The reaction SiH4(g) → SiH3* + H* (dissociative adsorption) at the two atoms of one dimer (bare Si and bare Si) on clean Si(001)-2x1 (2.36 nm² surface cell) was studied in transition-state theory on RPBE//r2SCAN+rVV10 (remark: r2SCAN+rVV10 missed its lab check on barriers), where its log10 of the rate of crossing the barrier in s⁻¹ (from the gas at 1 Torr, per free site, 400 °C) equals 0.2, its log10 of the rate of crossing the barrier in s⁻¹ (from the gas at 1 Torr, per free site, 600 °C) equals 0.9, its log10 of the rate of crossing the barrier in s⁻¹ (from the gas at 1 Torr, per free site, 800 °C) equals 1.3 and its log10 of the rate of crossing the barrier in s⁻¹ (from the gas at 1 Torr, per free site, 1000 °C) equals 1.7.